DFT results

r2SCAN meta-GGA predicts that potassium indium bromide (K4InBr5) (space group I4/m) has a directionally averaged hole effective mass (harmonic mean) of 0.785 m_0.

GGA-PBEsol gives ordered K2CuAs0.5Sb0.5 (space group Amm2) an a-axis lattice constant of 6.075 Å, a lattice parameter b of 10.24 Å, a c-axis length of 7.583 Å, a crystal density of 3.379 g/cm3, an average distance from each atom to its closest neighbor of 2.869 Å and an average nearest-neighbor distance around Cu (CN = 3) of 2.487 Å.

HSE06 hybrid DFT predicts that a neutral silicon vacancy defect (site 3 of 3) in calcium platinum zinc silicide (Ca2Pt3ZnSi4) (space group P-4m2) (40-atom cell, from the pure elements) (remark: doubtful: it includes the strain energy of another functional's geometry) has an E_form of 1.4 eV.

DFT-LDA predicts that a neutral P vacancy (site 5 of 6) in Al7P6As (space group R3m) (56-atom cell) (remark: doubtful: the moment doesn't fit the electron count, so bands are partly filled on this k-mesh) has a M_tot per cell of 0.556 μB and a maximum site-projected spin moment of 0.121 μB.

PBEsol+DMFT gives an indium atom occupying a magnesium lattice site (site 2 of 2) in Mg-Zr-Fe-Rh compound Mg2ZrFeRh4 (space group P4/mmm) (1 in 8) a largest persistent d-electron local moment in the paramagnet of 3.010 μB and a maximum equal-time d-shell moment of 3.130 μB.

GGA-PBEsol predicts that a neutral cobalt vacancy defect (site 2 of 2) in Co3C2Se2O10 (space group C2/m) (34-atom cell, from the pure elements) (remark: doubtful) has an E_form of 0.7 eV.

r2SCAN meta-GGA predicts that CaCo2BP (100) (space group I4mm) (5.4 Å film) has a density of states N(E) averaged over approximately E_F ± 0.2 eV of 0.552 states/eV per atom.

GGA-PBEsol predicts that the (11-20) surface of titanium gallium carbide (Ti2GaC) (space group R-3m) (6.1 Å film) has a density of states N(E) averaged over approximately E_F ± 0.2 eV of 0.840 states/eV per atom.

AM05 gives a (001) film of Mg-V-Ru compound MgV5Ru6 (about 13 Å thick ({110} on the underlying cubic axes), with Ni for the outermost Ru) an E_vac − E_F of 3.9 eV.

GGA-PBEsol predicts that Co substituting for Pd (site 4 of 5) in NbFePd14 (space group P4/mmm) (1 in 28) has a density of states N(E) averaged over approximately E_F ± 0.4 eV of 1.003 states/eV per atom, a DOS spin polarization near E_F of -14.13 %, a M_tot per cell of 10.63 μB and a maximum site-projected spin moment of 3.251 μB.

GGA-PBEsol predicts that strontium uranium copper sulfide (Sr2UCu2S5) (space group C2/m) has an a-axis lattice constant of 12.89 Å, a lattice parameter b of 3.902 Å, a c-axis length of 9.166 Å, a crystal density of 5.636 g/cm3, an average distance from each atom to its closest neighbor of 2.454 Å and a lattice parameter β (conventional cell) of 116.4 deg.

r²SCAN+SOC gives a lead atom occupying a tin lattice site in Y-Sn-Bi compound Y4SnBi2 (space group I-42d) (1 in 4) a density of states N(E) averaged over approximately E_F ± 0.4 eV of 0.874 states/eV per atom.